According to r2SCAN on r2SCAN+rVV10 geometries, an N atom (in H6NSi3; bonded to 3 Si) of reacted trisilylamine (split into H6NSi3 (on N and Si) and 3 × H (on Si)) on β-Si3N4 (0001) surface without adsorbates (areal coverage of 0.67 per square nanometer) (remark: the surface is metastable, as it has a lower form; other products may be lower) has a ground-state Bader charge of N of -2.30 e, a net Bader charge of the core-ionized nitrogen atom, core-hole charge included of -1.72 e and a Bader electrons gained by the adsorbate upon core-hole creation (overestimates the charge transfer) of 0.28.